First-principles data

At the DFT (r2SCAN) level, ScBiSbInO6 (R3) (at p = 4 GPa) (remark: without LO-TO splitting) shows a top optical phonon of 692 cm⁻¹.
According to DFT (r2SCAN), L12 Ni3Fe (remark: without LO-TO splitting) has a top optical phonon of 292 cm⁻¹.
At the MACE-MPA-0 (machine-learned potential) level, TaNb2Sb3 (I41md) (remark: without LO-TO splitting) shows a top optical phonon of 210 cm⁻¹.
At the hybrid DFT (HSE06) level, GeCu2O4 (C2/c) (uniaxial [100] strain of +1.2%) (remark: without LO-TO splitting) shows a top optical phonon of 806 cm⁻¹.